Computed values

Pt12AgZn3 [P4/mmm], neutral vacancy on the Zn sublattice (V_Zn) (site 2 of 2), cell size N_atoms = 32 | r2SCAN meta-GGA | electronic density of states near the Fermi level (within about 0.4 eV): 0.750 states/eV per atom
CuPd7Ag10 [P1], dopants on mutually distant sites | r2SCAN-L | electronic density of states near the Fermi level (within about 0.4 eV): 0.359 states/eV per atom
TiPt4Se5Te5 [P3m1], neutral vacancy on the Te sublattice (V_Te) (site 3 of 5), cell size N_atoms = 45 | HSE06+D3(BJ) (remark: doubtful) | net spin magnetisation per cell: 0.706 Bohr magnetons
TiIrGe [P-62m] | r2SCAN meta-GGA | lattice parameter a: 6.408 Å | lattice parameter c: 3.863 Å | crystal density: 11.34 g/cm^3 | average nearest-neighbor distance: 2.542 Å | mean bond length at the Ge site for 9-fold coordination: 2.612 Å